Computed values

With BEEF-vdW, we obtain for a substitutional Ag impurity at the Ir site (site 1 of 2) in Co3 Ir3 W2 (space group Amm2) (1 in 12) a D(E) averaged from about 0.4 eV below to about 0.4 eV above E_F of 0.732 states/eV per atom, a near-E_F spin polarization of -4.99 %, a total magnetization of the cell of 7.61 μB and a largest single-site spin moment (m_max) of 1.001 μB. Calculations on Ba2 Mo1 S4 (space group I4/mmm) with HSE06 (remark: doubtful: a missing or small moment may come from starting with too little spin, or none) yield a D(E) averaged from about 0.4 eV below to about 0.4 eV above E_F of 0.344 states/eV per atom. With HSE12s, we obtain for a substitutional Zn impurity at the Sn site in L12 Pt₃Sn (25% Zn) a D(E) averaged from about 0.4 eV below to about 0.4 eV above E_F of 0.420 states/eV per atom. With r²SCAN+SOC, we obtain for a neutral C interstitial in Ag5 O6 Pb2 (space group P-31m) (26-atom cell) a D(E) averaged from about 0.4 eV below to about 0.4 eV above E_F of 0.113 states/eV per atom. Calculations on FePd8CuNi (space group Cm) with HSE06 yield a D(E) averaged from about 0.4 eV below to about 0.4 eV above E_F of 0.388 states/eV per atom, a near-E_F spin polarization of -47.16 % and a largest single-site spin moment (m_max) of 3.866 μB. Calculations on Gd1 In1 (space group R-3m) with LDA yield a D(E) averaged from about 0.4 eV below to about 0.4 eV above E_F of 2.221 states/eV per atom, a near-E_F spin polarization of -73.30 % and a largest single-site spin moment (m_max) of 6.969 μB. Calculations on WPO5 (space group C2/c) with HSE06 (remark: doubtful: the cells may differ in a second way, such as a distortion that only some of them made, so their differences needn't come from the stated change) yield a D(E) averaged from about 0.4 eV below to about 0.4 eV above E_F of 0.257 states/eV per atom. With HSE06, we obtain for a neutral Mn vacancy in Al1 Fe1 Mn1 Mo1 V1 (space group R3m) (35-atom cell) a D(E) averaged from about 0.4 eV below to about 0.4 eV above E_F of 0.427 states/eV per atom. Calculations on Sc4BiAs2 (space group P21/m) with HSE06 yield a D(E) averaged from about 0.4 eV below to about 0.4 eV above E_F of 0.445 states/eV per atom. Calculations on a neutral Mo vacancy (next to 3 Mo, 3 Ta and 2 Ti) in Mo3 Ta1 Ti2 (space group P3m1) (36-atom cell) with HSE06 yield a D(E) averaged from about 0.4 eV below to about 0.4 eV above E_F of 0.792 states/eV per atom. With r2SCAN, we obtain for Co2 Cr1 Fe1 (space group I-4m2) (remark: doubtful) a D(E) averaged from about 0.4 eV below to about 0.4 eV above E_F of 0.795 states/eV per atom, a near-E_F spin polarization of -60.25 % and a largest single-site spin moment (m_max) of 2.959 μB. Calculations on a substitutional Bi impurity at the Si site in N1 Si1 Ti2 (space group P6₃/mmc) (1 in 8) with HSE06 yield a D(E) averaged from about 0.4 eV below to about 0.4 eV above E_F of 0.396 states/eV per atom.